## NaLiCl2 (P4/mmm, #123)
r²SCAN results
electron effective mass: 0.43 m_e

## Ge3Si5 (Cmm2, #35)
MACE-MPA-0 (machine-learned potential) results
remark: without LO-TO splitting
highest zone-center phonon: 407 cm-1

## Ge3SnO8 (C2/m, #12)
SevenNet-l3i5+D3(BJ) (machine-learned potential) results
volume: 10.2 Å³/atom

## Bi3SbTe6 (R3m, #160), (0001) biaxial strain, ε∥ = +2%, ε⊥ = 0
MACE-MPA-0+D3(BJ) (machine-learned potential) results
energy relative to the unstrained cell: 7.315 meV/atom
mean in-plane stress, positive in tension: 1.678 GPa

## GeSiO4 (P-421m), on the lattice of SnSiO4
GGA-PBE results
lowest optical phonon at the zone centre (negative if imaginary): 82.33 cm⁻¹

## Cs3Rb3O2Br2 (Fmmm)
GGA-PBE results
longest distance from Br to its first shell of neighbours: 4.115 Å

## Sb (Im-3m)
TPSS results
density of states within about 0.4 eV of the Fermi level: 0.619 states/eV per atom
energy relative to the I41/amd structure: 52.59 meV/atom

## InGa2Sb2As (Cm, #8)
PET-MAD-S 1.6 (machine-learned potential) results
formation energy: -0.27 eV/atom

## Zr4Co7Ge6 (Im-3m, #229), -0.8% isotropic strain within the (001) plane
PET-OMat-S (machine-learned potential) results
energy relative to the unstrained cell: 1.831 meV/atom
mean in-plane stress, positive in tension: -2.538 GPa

## Nb3Al5 (Pmmm, #47)
PET-OMAD-S (machine-learned potential) results
bulk modulus: 129 GPa

## GaP
PBE0 results
theoretical band gap: 2.98 eV
lab value: band gap 2.25 eV (p-type)

## MgCdNiO3 (Cmcm)
WC results
density of states within about 0.4 eV of the Fermi level: 0.284 states/eV per atom
spin polarisation near the Fermi level: -48.32 %
largest spin moment on one atom: 1.258 μB

## Ge3Sn3N8 (P-6)
GLLB-SC results
electron effective mass: 0.17 m_e

## L12 Pd3Fe (Pm-3m, #221)
WC results
magnetic moment: 1.08 μB/atom
lab value: saturation moment per atom 1.06 μB (Cu3Au type, 300 K)

## cubic AlP, -0.8% isotropic strain within the (001) plane
PBEsol+D3(BJ) results
remark: without LO-TO splitting
highest zone-center phonon: 453 cm-1
lab value: unstrained AlP (F-43m): zone-centre TO phonon 54.6 meV (300 K)

## CdSn2CuO4 (P4mm, #99)
optB88-vdW results
volume: 16.8 Å³/atom